Calculated properties

amorphous InGaZnO4 with a low mass density of 5.53 g cm⁻³, O atom (bonded to 1 In and 3 Zn; 3.81 Å from the defect) at an O vacancy (charge 0; the missing O was bonded to 1 In, 1 Ga and 1 Zn; nearest metals Ga at 1.6 Å, In at 1.8 Å, Zn at 1.9 Å, Zn at 3.1 Å and Zn at 3.1 Å) / r²SCAN (remark: such values missed their lab check; a learned potential made the glass; includes a lasting rearrangement of the glass) / ¹⁷O NMR quadrupolar coupling parameter C_Q -3.69 MHz / electric field gradient asymmetry parameter 0.65
non-crystalline SiO2, reaction Si-O + HCl → Si-Cl + H-O of one molecule with one Si-O bond, at one 1.62 Å bond picked as typical, with the attacked Si bonded to 4 O, and the leaving O to 2 Si at an angle of 140° to the bond / rev-vdW-DF2 on r2SCAN+rVV10 geometries (remark: the same calculation in r2SCAN+rVV10 missed its lab check on reaction energies; a learned potential made the glass; the attacked bond doesn't fully break) / ΔE_rxn (vs. free molecule + empty glass, negative = favourable) 1.13 eV